We ran harmonic transition-state theory on rev-vdW-DF2 on the ALD surface step MoO2Cl2* + Zn* → MoO2Cl* + ZnCl* on Mo(110) with 14.3 nm⁻² of preadsorbed Zn (1.12 nm² surface supercell) (remark: this method missed its lab check on clean surfaces' barriers; the barrier may be too low, as DFT didn't follow the whole path; DFT didn't follow the whole path; may be too fast, as any rise to the separated fragments isn't counted) and found that its log10 of the site-normalized forward rate constant in s⁻¹ at unit coverages, 200 °C is 11.3, its log10 of the site-normalized forward rate constant in s⁻¹ at unit coverages, 300 °C is 11.5 and its log10 of the site-normalized forward rate constant in s⁻¹ at unit coverages, 400 °C is 11.6.
We ran PBE0-D3(BJ)//ωB97X-D3(BJ) on the gas-phase ion-pair formation e⁻ + HfOI → HfO⁺ + I⁻ + e⁻ (remark: not checked against measurements) and found that its thermochemical threshold at 0 K is 7.75 eV.
When the etch step (*O)3Si(NH2) + HF(g) + H2O(g) → (*O)2SiF(NH2) + *OH + H2O(g) (HF breaking the Si-O back bond, with H2O as the proton's relay) on α-cristobalite SiO2(101) slab terminated by 4.9 single Si–OH groups per nm² of surface (1.63 nm² supercell) is calculated with HSE06-D3(BJ)//r2SCAN+rVV10 with a CCSD(T) cluster correction (remark: r2SCAN+rVV10 missed its lab check on barriers), the activation barrier relative to the adsorbed reactants is 1.12 eV, the ETS (relative to separated reactants) is -0.05 eV and the activation energy of the reverse reaction starting from the adsorbed products is 0.09 eV.
When the gas-phase dissociation MoF5(NHMe)⁺ → MoF5 + NHMe⁺ (rearranged) is calculated with ωB97M-V//ωB97X-D3(BJ) (remark: not checked against measurements; the ion is at best metastable), the E_diss at 0 K is -1.78 eV.
When [Au(SO4)(H2O)]− in water (linear, singlet, ligand bound by 1 sulfuryl O; ligand, in any protonation state: sulfate) is calculated with ωB97M-V/SMD//B3LYP-D4 with no outer waters, the Wiberg bond order from Au to the ligand's sulfuryl O is 0.40 and the WBI for the Au–O_water bond is 0.29.
When a free-standing (011) film of 8 cation layers cut from polar orthorhombic (Pca21) Hf0.5Zr0.5O2 (polar axis c, Hf and Zr in alternate planes, with 1 HCl taken up on each face per 37 Å² cell) is calculated with r2SCAN on r2SCAN+rVV10 geometries (remark: not checked against measurements; includes the effect of the field from its faces' net charge; it may have no barrier to the lower form; only metastable), the slab energy in excess of the bulk crystal and free HCl at 0 K, divided by the total area of both surfaces is 0.867 J m-2 and the E_rel w.r.t. monoclinic P21/c bulk and HCl(g) at 0 K is 308.1 meV per cation.
When HBr-mediated Al–O bond scission in the Al2O3 model cluster Al(OH)2(H2O)-OAl(OH)2(H2O) in water (direct mechanism with no adduct intermediate, 3 additional explicit waters, preformed etchant complex at 1 mol/L) is calculated with ωB97M-V/SMD//B3LYP-D4 (remark: this method missed its lab check; includes the metal's uptake of water; the metal may hold too few waters; forms with a further bridge, which can be much lower, were left out), the G_rel of the reactant complex (RC) at 25 °C, with the infinitely separated reactants set to zero is -36.0 kJ mol⁻¹, the Gibbs free energy of the transition state (Al–Br formation, Al–O cleavage) relative to the separated reactants at 25 °C is 13.6 kJ mol⁻¹ and the G_rel of the product complex (25 °C, reference: infinitely separated reactants) is 3.2 kJ mol⁻¹.
We ran PBEsol ΔSCF on r2SCAN+rVV10 geometries on a surface F atom (bonded to Ga; level with the surface's top heavy atom; one of 4 alike) of fluorinated β-Ga2O3(010), with 2.9 terminal F and 8.7 bridging F per nm² (remark: its lab check passed, but had no case like this; the surface is metastable, as it has a lower form) and found that its F 1s core ionization energy (vacuum-level reference, calibrated using one measured peak) is 690.63 eV.
When an O atom (bonded to 2 In and 1 Zn; 3.73 Å from the defect) at interstitial H (charge -1; as a hydroxyl; nearest metals Zn at 2.4 Å, In at 2.5 Å, Zn at 2.5 Å, Zn at 2.9 Å and Ga at 3.1 Å) in a-InGaZnO4 (low density, 4.75 g/cc) is calculated with HSE06 on r2SCAN geometries (remark: such values missed their lab check; a learned potential made the glass; metals trap two of the electrons, and in HSE06 such forms are almost never as stable as charge +1), the electric quadrupole coupling constant C_Q of the O-17 nucleus is 4.88 MHz.
We ran r2SCAN-D4//ωB97X-D3(BJ) on the reactant complex of the gas-phase abstraction Co(tmeda)Cl2 + CH3 → Co(tmeda)Cl + CH3Cl (triplet; tmeda: tetramethylethylenediamine) (remark: not checked against measurements; spin-contaminated) and found that its enthalpy relative to the separated reactants at 298 K is -69.3 kJ mol⁻¹.
We ran ωB97M-V without VV10//ωB97X-D3(BJ) on gaseous VH (name: vanadium monohydride) (remark: not checked against measurements) and found that its mean static electronic polarisability is 11.6 Å3.
We ran DD-PBE0 on r2SCAN geometries on an interstitial Cu impurity in hydrogenated silicon carbonitride dielectric (amorphous SiCN:H, [H] = 21 at.%) (charge +1, Fermi level at the gap centre, ⟨lowest-energy site⟩ averaged over the simulation cells) (remark: not checked against measurements; the glass is a bond-switching model; the guest binds to a flaw of the glass in some cells; the glass settled further in some cells) and found that its incorporation energy relative to an isolated Cu atom is -2.33 eV.
When gaseous Si(nPr)(OMe)2 (name: dimethoxo(propyl)silicon) is calculated with binary-encounter-Bethe (BEB) theory on Hartree-Fock orbitals with an ωB97M-V threshold (remark: not checked against measurements), the ⟨σ_ion v⟩ for Maxwellian electrons at kT_e = 2 eV is 6.4e-16 m³/s, the ⟨σ_ion v⟩ for Maxwellian electrons at kT_e = 3 eV is 3.9e-15 m³/s, the ⟨σ_ion v⟩ for Maxwellian electrons at kT_e = 5 eV is 2.3e-14 m³/s and the ⟨σ_ion v⟩ for Maxwellian electrons at kT_e = 10 eV is 1.2e-13 m³/s.
We ran B2GP-PLYP-D3(BJ)//ωB97X-D3(BJ) on gaseous IrH (name: iridium monohydride) (remark: not checked against measurements; includes a large, rough spin-orbit shift; spin-contaminated) and found that its vertical first electron affinity is 1.17 eV, its adiabatic electron affinity EA_ad is 1.18 eV and its vertical detachment energy of the anion is 1.17 eV.
We ran LAK on r2SCAN geometries on a hydroxyl's O at interstitial H (charge +1) in non-crystalline In-Zn oxide of metal composition In:Zn = 1:2 (remark: such values missed their lab check; a learned potential made the glass; some sites aren't minima in HSE06; some sites include a lasting rearrangement of the glass) and found that its absolute value of C_Q(¹⁷O), averaged over 8 sites is 5.24 MHz, its lowest absolute value of C_Q(¹⁷O) across 8 sites is 3.09 MHz, its max abs(C_Q) of ¹⁷O over 8 sites is 7.14 MHz and its spread (1 s.d.) in the absolute value of the nuclear quadrupole coupling constant C_Q of ¹⁷O among 8 sites is 1.45 MHz.
We ran rev-vdW-DF2//r2SCAN+rVV10 on the reaction Cl(g) → Cl(surface) on initially bare Ag(100), after adsorbing 0.8 Cl per nm² (1.33 nm² cell) (remark: r2SCAN+rVV10 missed its lab check) and found that its mean ΔE_rxn from zero up to this coverage is -3.19 eV.
When an ordered monolayer of the carboxylic acid C5H10O2 (R-COOH → RCOO* + H*, R = butyl, H* on a surface anion) on bare anatase TiO2(101) (2.58 molecules per nm², 1 per cell) is calculated with BEEF-vdW on rev-vdW-DF2 geometries (remark: not checked against measurements), the monolayer formation energy per molecule from the uncoated substrate and the vapor (negative values favorable) is -1.13 eV.
We ran LAK on r2SCAN geometries on an O atom (bonded to 3 Ga at 1.86 to 1.90 Å) in non-crystalline In-Ga oxide of metal composition In:Ga = 1:5 (quenched sample no. 2, free of defects) (remark: such values missed their lab check; a learned potential made the glass) and found that its electric quadrupole coupling constant C_Q of the O-17 nucleus is 4.46 MHz.
When acetic acid adsorbed on Ir(111), with a quarter layer of O in fcc hollows (2×2) (coverage 0.98 per nm², reacted: split into C2H3O (on Ir and O) and OH (on Ir), 1 C-O bond opened) is calculated with r2SCAN+rVV10 (remark: not checked against measurements; other products may be lower), the energy change on reactive adsorption of the gas-phase molecule (negative if exothermic) is -1.47 eV.
We ran a mean-field microkinetic model on RPBE//rev-vdW-DF2 (worse than guessing on published processes) on thermal ALD of Ru on Ru(10-15) from Ru(acac)3, then H2O (doses: 10 Pa for 2 s then 100 Pa for 10 s, with 5 s purges, acac: acetylacetonate) (remark: this model missed its lab check; every site acts as a step edge in the model; the precursor already loosens a ligand as it lands; the model has no sink for the precursor's carbon, so any that stays limits growth; no growth of Ru; that may be false, as this functional puts deposition too far uphill; not yet steady) and found that its net Ru GPC at 100 °C is 0.00 atoms/nm².
When a free-standing (011) film of 8 cation layers cut from monoclinic (P21/c) ZrO2 (with 3 NH3 taken up on each face per 38 Å² cell) is calculated with PBEsol on r2SCAN+rVV10 geometries (remark: not checked against measurements), the specific surface energy (mean of both faces, relative to the crystal and free NH3 at 0 K) is 0.25 J m-2, the E_rel w.r.t. monoclinic P21/c bulk and NH3(g) at 0 K is 73.4 meV per cation and the adsorption energy per NH3 relative to the bare film (negative if favorable) is -0.980 eV.
We ran ωB97X-D3(BJ) on gaseous AsH(NHMe)2⁺ (doublet, cation of: bis(methylamino)arsine) and found that its zero-point energy is 3.184 eV.
When a cluster of 6 Ir atoms on the bare IrO2(110) surface (most favorable adsorption geometry found, cluster unreacted with the surface) is calculated with DFT (PBEsol) (remark: the same calculation in r2SCAN+rVV10 missed its lab check; the thin slab distorts), the E_form per atom (vs. bulk metal) is 1.68 eV, the average binding energy per atom of the supported cluster, free-atom reference (positive = bound) is 6.69 eV, the fragmentation energy into adsorbed clusters of 4 and 2 atoms is 2.11 eV and the fragmentation energy into adsorbed clusters of 3 and 3 atoms is 3.35 eV.
When the vapor-phase addition reaction between Nb((CH3)3CN)(N(CH3)2)3 and SiH4 that yields Nb((CH3)3CNH)(N(CH3)2)3(SiH3) is calculated with transition-state theory with Eckart tunneling on PBE0-D3(BJ)//ωB97X-D3(BJ) (remark: not checked against measurements; may be far slower at low pressure), the base-10 logarithm of the limiting high-pressure rate constant k∞ in cm³ molecule⁻¹ s⁻¹ at 100 °C is -27.4, the base-10 logarithm of the limiting high-pressure rate constant k∞ in cm³ molecule⁻¹ s⁻¹ at 200 °C is -24.4, the base-10 logarithm of the limiting high-pressure rate constant k∞ in cm³ molecule⁻¹ s⁻¹ at 300 °C is -22.4 and the base-10 logarithm of the limiting high-pressure rate constant k∞ in cm³ molecule⁻¹ s⁻¹ at 400 °C is -20.9.
When the gas-phase reaction WF6 + HOSiH2OSiH2OH → W(OSiH2OSiH2OH)F5 + HF (path: proton relay through the neighboring OH; second reactant: a molecular model of a pair of neighbouring silanols; surface modeled: silica) is calculated with PW6B95-D3(BJ)//ωB97X-D3(BJ) (remark: not checked against measurements; the direct proton transfer may be lower), the H(TS) − H(separated reactants) at 298 K on the singlet (S = 0) surface is 47.4 kJ mol⁻¹.
When lanthanum interstitial at the Lomer edge dislocation in Si (Fd-3m) (Burgers vector 1/2⟨110⟩, line along ⟨110⟩, glide plane (001), core structure: 5/7 ring, one defect per 15.4 Å of line) is calculated with r2SCAN meta-GGA (remark: the crystal between the cell's cores is strongly sheared), the nearest-neighbor distance of La at the dislocation core, charge state +1 is 2.8 Å, the Loewdin partial charge of the lanthanum atom at the dislocation core, for overall defect charge +1 is 0.34 e, the distance from the dislocation core center to the most stable site, q = +1 is 0.6 Å and the percentage excess in Voronoi volume, in the pristine core, at its preferred site in charge state +1 is 8.1 %.
We ran scalar-relativistic ωB97M-V on the Mn + Zr system (two neutral atoms in free space) (lowest electronic state found, relative to the separated-atom limit) (remark: not checked against measurements) and found that its interatomic potential at 1.2 Å is 33.01 eV, its interatomic potential at 1.3 Å is 18.50 eV, its interatomic potential at 1.4 Å is 9.989 eV, its interatomic potential at 1.5 Å is 5.289 eV, its interatomic potential at 1.6 Å is 2.987 eV and its interatomic potential at 1.8 Å is 0.788 eV.
When La substituting for Al in zincblende AlSb is calculated with G0W0@r2SCAN + r2SCAN+rVV10 relaxation energies (remark: spin-orbit coupling matters here, and is left out; less sure for a partly filled d or f shell; a charge may not be stable; not converged with the cell's size; not checked against measurements), the (+/0) defect level above the top of the valence band is -0.09 eV.
When the reaction O-H* + O-SiH3* → (O)2SiH2* + H2 (later ligand exchange; following O-H* + SiH3(NiPr2) → O-SiH3* + HNiPr2; the grafted Si is bonded to one O of the surface) on α-Al2O3(0001), hydroxylated, 15.3 bridging OH groups/nm² (surface cell area 1.37 nm²) is calculated with transition-state theory on rev-vdW-DF2//r2SCAN+rVV10 (remark: r2SCAN+rVV10 missed its lab check on barriers), the log10 k (k in s⁻¹) at 100 °C is -4.2, the log10 k (k in s⁻¹) at 200 °C is -0.7, the log10 k (k in s⁻¹) at 300 °C is 1.5 and the log10 k (k in s⁻¹) at 400 °C is 3.1.
When wurtzite Al0.67Sc0.33N with 8.33% Ga on the cation sublattice ((0001) film, -3% biaxial strain, one Al28Sc16Ga4N48 SQS, lowest-barrier unconstrained switching path found, 48 f.u.) is calculated with HSE06 on r2SCAN+rVV10 geometries, the theoretical band gap (at the transition state) is 4.27 eV.
When gaseous MoClI (name: chloroiodomolybdenum) is calculated with ωB97X-D3(BJ), the zero-point energy is 0.044 eV.
We ran transition-state theory on r2SCAN+rVV10 on the reaction Si-CH3 + H2 → Si-H + CH4 of one molecule with one Si-CH3 bond in OSG network (SiCOH) of composition Si22C22O33H66 with as many CH3 groups as silicon atoms (single site chosen for a low-energy product: bond length 1.85 Å, Si under attack with 3 O and 1 C neighbors, departing C with 3 H and 1 Si neighbors and angles to the bond of 110°, 110° and 113°) (remark: not checked against measurements; the glass is a bond-switching model; other bonds change too; no tunnelling or back reaction) and found that its base-10 logarithm of the ZPE-inclusive rate prefactor in s⁻¹ at 900 °C is 10.9.